Calculated properties

At the r2SCAN meta-GGA level, intermetallic Ta3Mn8Zn (#156) shows a formation energy of 0.0 eV/atom.
At the r2SCAN meta-GGA level, Rb3YF7 (rubidium yttrium fluoride) (#8) shows a formation energy of -3.2 eV/atom.